DFT results

HfZrO4 (HZO) (Pc), N_O–Y_Hf center, an ordered alloy, in its lowest form at each charge
functional: HSE06 hybrid DFT
remark: not checked against measurements
ΔEf (q = +2, EF = E_VBM) at a hydrostatic volume change ΔV/V0 = -1.5%: 237 meV
ΔEf (q = +2, EF = E_VBM) at a hydrostatic volume change ΔV/V0 = +1.5%: -243 meV
change in defect formation energy at -2% biaxial strain in the (001) plane for charge state +2, with the Fermi level at the VBM: 503 meV
change in defect formation energy at +2% biaxial strain in the (001) plane for charge state +2, with the Fermi level at the VBM: -533 meV
change in defect formation energy at -1% strain under uniaxial stress along [100], charge state +2, Fermi level at the VBM: 58 meV
change in defect formation energy at +1% strain under uniaxial stress along [100], charge state +2, Fermi level at the VBM: -58 meV

single-silanol-terminated (101) surface of α-cristobalite SiO2 with a hydroxyl density of 4.9 nm⁻², etch step (*CH2)SiF3 + HF(g) → *CH3 + SiF4(g) (HF breaking the last Si-C back bond), 1.63 nm² cell
functional: r2SCAN+rVV10
remark: charges from the smooth valence density
QTAIM charge of the reacting C atom in the transition state: -1.41 e
QTAIM charge of the reacting Si atom in the transition state: 3.22 e
QTAIM charge of the reacting F atom in the transition state: -0.79 e
QTAIM charge of the reacting H atom in the transition state: 0.50 e

a Si dangling bond (backed by two Si and one O) near the interface of SiO2 on Si0.75Ge0.25(001) strained to Si, 0.7 Å into the Si0.75Ge0.25 from interface 2, total charge 0, reaction: Si• + H2 → Si-H + H
functional: HISS
remark: one path at one site in one model; the same calculation in HSE06 missed its lab check
ΔE(∞), reactants and products each at infinite separation: 1.13 eV

a free-standing (001) film of 6 cation layers cut from θ (C2/m) Al2O3, indexed on a 11.8 × 2.9 × 5.6 Å cell, 2×1 cell, with 1 × (O replaced by 2 F) on each face per 34 Å² cell
functional: r2SCAN on r2SCAN+rVV10 geometries
remark: not checked against measurements
total-energy change per oxygen atom of the bare film replaced by 2 F, with uptake of HF and release of H2O (exothermic if negative): -2.657 eV

amorphous In-Zn-O with In:Zn = 5:1, O atom (of a hydroxyl; neighbours Zn at 1.91 Å (which has 3 O), Zn at 1.96 Å (4 O); H at 1.000 Å; 1.0 Å from the defect) at interstitial H (charge -1; as a hydroxyl; nearest metals Zn at 2.4 Å, Zn at 2.4 Å, Zn at 2.5 Å, In at 2.5 Å and In at 3.1 Å)
functional: HSE06 on r2SCAN geometries
remark: such values missed their lab check; a learned potential made the glass; metals trap two of the electrons, and in HSE06 such forms are almost never as stable as charge +1; includes a lasting rearrangement of the glass
oxygen-17 quadrupolar coupling C_Q: 5.30 MHz
EFG asymmetry parameter η: 0.72

extra Ni atom in organosilicate low-k glass (SiCOH) with one methyl group bonded to each Si, charge -1, Fermi level at mid-gap, mean over cells' lowest sites
functional: DD-PBE0 on r2SCAN geometries
remark: not checked against measurements; the glass is a bond-switching model
solution energy (atomic Ni reference): 1.94 eV

inward O diffusion at stepped Ir(211), the most weakly bound atom of an adsorbed layer of 5.5 O atoms/nm² (4 per cell), with the others left on the surface, from its most stable site on the surface to that up to 2.15 Å deep
functional: RPBE + harmonic transition-state theory on rescaled rev-vdW-DF2 geometries and vibrations
remark: not checked against measurements; the highest saddle may be that of a move along the surface; rough, as the saddle is mainly a motion of other atoms; the saddle leads to a state with a displaced host atom
log₁₀ k (T = 200 °C, k in s⁻¹): -11.6
log₁₀ k (T = 300 °C, k in s⁻¹): -7.4
log₁₀ k (T = 400 °C, k in s⁻¹): -4.3

TiC (Fm-3m), interstitial Sb
functional: RPBE on r2SCAN geometries
remark: not checked against measurements; it pushes an atom of C off its site
solution energy of Sb relative to bulk Sb: 9.01 eV

rutile germania (P42/mnm), N_O–N_O center, charge +1, spin 1/2, about C1 symmetry, nucleus: O with 3 Ge at 1.87 to 1.92 Å, 2.46 Å from the atom with the most spin
functional: r2SCAN on HSE06 geometries
remark: this charge is never the stable one
e²qQ/h for ¹⁷O: 6.88 MHz
atomic spin population (Voronoi partitioning): 0.067 electrons

SiH3–Cl bond-breaking step SiH3Cl* → SiH3* + Cl* on Si-terminated CoSi2(111) with 1.8 PF3 nm⁻² preadsorbed, 1.12 nm² cell
functional: harmonic transition-state theory on r2SCAN+rVV10//rev-vdW-DF2
remark: the same calculation in rev-vdW-DF2 missed its lab check on clean surfaces' barriers
log10 of the forward rate constant in s⁻¹ at 200 °C: 3.9
log10 of the forward rate constant in s⁻¹ at 300 °C: 5.3
log10 of the forward rate constant in s⁻¹ at 400 °C: 6.3
log₁₀(k_−1/s⁻¹), reverse step, per site with θ = 1 for each reacting adsorbate, T = 300 °C: -0.9
log10 of the probability of reaction per impinging gas molecule at 300 °C, provided the layer does not block it: -6.9

first intermediate of Sc–N bond scission in Sc(OH)F(H2O)-NHSc(OH)2(H2O) (ScN cluster model) by aqueous HF2⁻, 3 further explicit waters, etchant at 1 mol/L, a path on which the metal first binds the new group; at this point: with the bond whole and a new group other than water on the metal
functional: B3LYP-D4/C-PCM
r(Sc–N_leaving): 2.262 Å

migration of the O atom deeper into Ru at its (0001) surface, the most weakly bound atom of an adsorbed layer of 15.7 O atoms/nm² (9 per cell), with the others left on the surface, from its most stable site up to 2.15 Å deep to that 2.15 to 4.3 Å deep
functional: rev-vdW-DF2 + harmonic transition-state theory
remark: not checked against measurements
log₁₀ k (T = 200 °C, k in s⁻¹): -4.8
log₁₀ k (T = 300 °C, k in s⁻¹): -1.7
log₁₀ k (T = 400 °C, k in s⁻¹): 0.5

SiMe2Cl2 adsorbed on bare monoclinic HfO2(-111), coverage 0.76 per nm², reacted: split into SiC2H6Cl (on Hf and O) and Cl (on Hf), 1 Si-Cl bond opened
functional: r2SCAN+rVV10
remark: not checked against measurements; other products may be lower
reaction energy for chemisorption from the gas, with reaction at the surface (negative = exothermic): -2.85 eV

Si(110), with one H on each top Si atom, etch step (*Si)(*SiH)2Si• + ClF3(g) → (*Si)(*SiH)2SiF + ClF2(g) (the dangling bond taking F from ClF3), 1.25 nm² cell
functional: rev-vdW-DF2//r2SCAN+rVV10
remark: not checked against measurements; other bonds change too
relative energy of the adsorbed product state (separated reactants = 0): -5.88 eV

HF-loaded (6.1 per nm²) GaN(10-10) with one OH bound to each top Ga and one H bound to each top N, 0.99 nm² cell
functional: r2SCAN+rVV10
remark: a rebuilt layer, which a real surface needn't reach
mean Bader charge of lifted surface N bonded to 1 H from the added atoms, before modification: -1.51 e
mean Bader charge after the modification, lifted surface N bonded to 1 H of the added atoms: -1.26 e
mean d(N–Ga) of intact back bonds before modification (lifted surface N bearing 1 added H): 1.951 Å
avg. N–Ga backbond length, post-modification (intact bonds only, raised surface N with 1 added H attached): 1.961 Å

an extra B atom in amorphous Ti35Si22N43, mean over cells
functional: r2SCAN meta-GGA
remark: not checked against measurements; a most stable site has a host atom moved to another place, and a lower one may have been missed; an unconverged hop may be higher; a learned potential made the glass
zero-point shift in the diffusion activation energy: -0.02 eV